monoclinic Ti3Co2PdSi3 (#8)
functional: r2SCAN meta-GGA
density: 5.680 g/cm³
mean distance to the nearest neighbour: 2.372 Å
lattice constant a: 13.03 Å
lattice constant b: 3.855 Å
lattice constant c: 5.353 Å
β of the conventional cell: 100.5 °

Cs4RbKP2 (P-6m2)
functional: HSE06 hybrid DFT
density: 3.437 g/cm³
mean distance to the nearest neighbour: 3.605 Å
lattice constant a: 5.943 Å
lattice constant c: 11.34 Å
mean distance from the P site to its 11 nearest neighbours: 3.760 Å

ScCuGe (P63/mmc)
functional: DFT (PBEsol)
density: 6.249 g/cm³
mean distance to the nearest neighbour: 2.545 Å
lattice constant a: 4.111 Å
lattice constant c: 6.576 Å
mean distance from the Sc site to its 14 nearest neighbours: 2.945 Å

monoclinic Tl2S5 (thallium pentasulfide) (#12)
functional: r2SCAN meta-GGA
density: 5.461 g/cm³
mean distance to the nearest neighbour: 2.419 Å
lattice constant a: 10.33 Å
lattice constant b: 8.159 Å
lattice constant c: 4.533 Å
β of the conventional cell: 115.0 °
measured: Tl2S5 (P212121): density 5.18 g/cm³ (single crystal, directly measured density)

cubic Pb (lead) (#229), +1% uniaxial strain along [001]
functional: r2SCAN meta-GGA
density: 11.12 g/cm³
mean distance to the nearest neighbour: 3.426 Å
shortest distance from Pb to its first shell of neighbours: 3.426 Å
longest distance from Pb to its first shell of neighbours: 3.426 Å
mean transverse strain: -0.606 %
measured: unstrained Pb (Fm-3m): density 11350 kg/m³ (293 K)

cubic Co2GaGe (#225)
functional: r2SCAN meta-GGA
density: 9.169 g/cm³
mean distance to the nearest neighbour: 2.483 Å
lattice constant a: 5.734 Å
mean distance from the Ga site to its 8 nearest neighbours: 2.483 Å

Sr2MnNbO6 (Fm-3m), started as I4/mmm
functional: r2SCAN meta-GGA
density: 5.573 g/cm³
mean distance to the nearest neighbour: 2.143 Å
lattice constant a: 7.934 Å
shortest distance from Nb to another atom: 1.976 Å

triclinic CsPbInBr5Cl (#1), at 1.5 GPa
functional: DFT (PBEsol)
remark: doubtful
density: 5.385 g/cm³
shortest distance from In to its first shell of neighbours: 2.557 Å
longest distance from In to its first shell of neighbours: 2.709 Å
change in volume: -24.29 %